{"formula": "RhPd2AuIn4", "sg": "R-3m", "xc": "r2SCAN", "N(EF) with SOC [per eV per atom]": 0.43}
{"formula": "RbPb2F7", "sg": "Cmmm", "xc": "r2SCAN", "N(EF) with SOC [per eV per atom]": 0.23}
{"formula": "Ba3Ca2Mg2Au4", "sg": "P-3m1", "xc": "r2SCAN", "N(EF) with SOC [per eV per atom]": 0.56}
{"formula": "K2PaOs3O12", "sg": "R-3m", "xc": "r2SCAN", "N(EF) with SOC [per eV per atom]": 0.43}
{"formula": "W3Ge", "sg": "Pm-3n", "xc": "r2SCAN", "N(EF) with SOC [per eV per atom]": 0.41}
{"formula": "Ir6Be5Si", "sg": "Immm", "xc": "r2SCAN", "N(EF) with SOC [per eV per atom]": 0.45, "cohesive energy with SOC [eV atom⁻¹]": 5.82}
{"formula": "Zr2Ta3Ga4", "sg": "P2_1/c", "xc": "r2SCAN", "N(EF) with SOC [per eV per atom]": 0.50}
{"formula": "K6InSn2", "sg": "R-3m", "xc": "r2SCAN", "N(EF) with SOC [per eV per atom]": 0.36}
{"formula": "Hf3MoB4", "sg": "Pm", "xc": "r2SCAN", "N(EF) with SOC [per eV per atom]": 0.34}
{"formula": "HfCuGa5", "sg": "P4/mmm", "xc": "r2SCAN", "N(EF) with SOC [per eV per atom]": 0.31}
{"formula": "Mn3SbO8", "sg": "P63mc", "xc": "r2SCAN+U", "N(EF) with SOC [per eV per atom]": 0.23}
{"formula": "PdCu2Au9", "sg": "P4/mmm", "xc": "r2SCAN", "N(EF) with SOC [per eV per atom]": 0.26}
{"formula": "MoFeIr6", "sg": "P4/mmm", "xc": "r2SCAN", "N(EF) with SOC [per eV per atom]": 0.62}
{"formula": "Y5Sb4Se", "sg": "I4/mmm", "xc": "r2SCAN+rVV10", "N(EF) with SOC [per eV per atom]": 0.22}
{"formula": "Hf4GaSi3", "sg": "Pmm2", "xc": "r2SCAN", "N(EF) with SOC [per eV per atom]": 0.35}
{"formula": "Hf2Mn3Al", "sg": "R-3m", "xc": "r2SCAN", "N(EF) with SOC [per eV per atom]": 0.78, "cohesive energy with SOC [eV atom⁻¹]": 4.50}
{"formula": "MnAu3Zn5", "sg": "P63/mcm", "xc": "r2SCAN", "N(EF) with SOC [per eV per atom]": 0.22}
{"formula": "TaW4Mo4", "sg": "I4/mmm", "xc": "r2SCAN", "N(EF) with SOC [per eV per atom]": 0.40}
{"formula": "NbWSe5", "sg": "P2_1/m", "xc": "r2SCAN+rVV10", "N(EF) with SOC [per eV per atom]": 0.17}
{"formula": "Co3RuIr4", "sg": "P4/mmm", "xc": "r2SCAN", "N(EF) with SOC [per eV per atom]": 1.01, "cohesive energy with SOC [eV atom⁻¹]": 5.66}
{"formula": "Sr2IrPd3Sn4", "sg": "P-4m2", "xc": "r2SCAN", "N(EF) with SOC [per eV per atom]": 0.51}
{"formula": "La5Sn3S", "sg": "P6_3/mcm", "xc": "r2SCAN", "N(EF) with SOC [per eV per atom]": 0.50}
{"formula": "YHf2Fe9", "sg": "R-3m", "xc": "r2SCAN", "N(EF) with SOC [per eV per atom]": 0.44, "cohesive energy with SOC [eV atom⁻¹]": 4.93}
{"formula": "SrSnBi4", "sg": "C2/m", "xc": "r2SCAN+rVV10", "N(EF) with SOC [per eV per atom]": 0.38}
{"formula": "ScIr4B", "sg": "P6/mmm", "xc": "r2SCAN", "N(EF) with SOC [per eV per atom]": 0.74, "cohesive energy with SOC [eV atom⁻¹]": 6.37}
{"formula": "MgPt6Zn8", "sg": "R-3", "xc": "r2SCAN", "N(EF) with SOC [per eV per atom]": 0.38, "cohesive energy with SOC [eV atom⁻¹]": 3.43}
{"formula": "Pa2O2Se", "sg": "P-3m1", "xc": "r2SCAN", "N(EF) with SOC [per eV per atom]": 1.28}
{"formula": "Ba2YbIrO6", "sg": "Fm-3m", "xc": "r2SCAN", "N(EF) with SOC [per eV per atom]": 0.30}
{"formula": "WFeRuZn", "sg": "F-43m", "xc": "r2SCAN", "N(EF) with SOC [per eV per atom]": 0.56, "cohesive energy with SOC [eV atom⁻¹]": 4.89}
{"formula": "Cu2PuS3", "sg": "P2_1/m", "xc": "r2SCAN+rVV10", "N(EF) with SOC [per eV per atom]": 0.28}
{"formula": "TaAlB", "sg": "Cmcm", "xc": "r2SCAN", "N(EF) with SOC [per eV per atom]": 0.33, "cohesive energy with SOC [eV atom⁻¹]": 6.32}
{"formula": "Ba2Zn2SnSi", "sg": "P-6m2", "xc": "r2SCAN", "N(EF) with SOC [per eV per atom]": 0.21}